Calculated properties

An O atom (neighbours Ga at 1.82 Å (which has 4 O), Zn at 1.91 Å (4 O), Ga at 1.92 Å (4 O); 2.49 Å from the defect) at interstitial H (charge -1; as H on metal; nearest metals Zn at 1.7 Å, Ga at 1.8 Å, Ga at 3.0 Å, Zn at 3.3 Å and Ga at 3.3 Å) in amorphous InGaZnO$_4$ quenched at 3 K/ps was studied in r²SCAN (remark: such values missed their lab check; a learned potential made the glass; usually not the lowest form at this charge; includes a lasting rearrangement of the glass), where its ¹⁷O C_Q equals 5.78 MHz and its asymmetry parameter η of the electric field gradient tensor equals 0.59. Within r²SCAN+rVV10, a Hf atom (in C6H16HfN2; bonded to 2 N, and to 2 O of the surface) of the adsorbed product of the step O-H* + O-Hf(NEtMe)3* → (O)2Hf(NEtMe)2* + HNEtMe (earlier: Hf(NEtMe)4 binds at O-H and loses NEtMe as HNEtMe) on amorphous SiO2 with 4.1 OH per nm² (coverage 0.69 per nm²) (remark: one small patch, and a learned potential made the glass; the surface is metastable, as it has a lower form; the product may have lower forms) is found to have a Hf–N bond length of 1.99 angstrom, a d$_{min}$(Hf_ads–O_surf) of 2.01 angstrom, a largest Hf(adsorbate)–O(surface) bond distance of 2.03 angstrom and a height z (z = 0 at the top heavy atom of the adsorbate-free surface) of 0.0 angstrom.